compound & symmetry & case & theory & result \\
\hline
TiNi4Al5 & P4/mmm, #123 & (110) surface, 8.1 Å thin film & PBEsol & surface energy 1.83 J/m^2 \\
CdZn2S2Se & R3m, #160 & neutral Zn vacancy (next to 3 S and 1 Se), 24-atom supercell & r²SCAN & mean outward displacement of first-shell atoms from the defect site -0.038 angstrom; largest host-atom relaxation distance 0.222 angstrom \\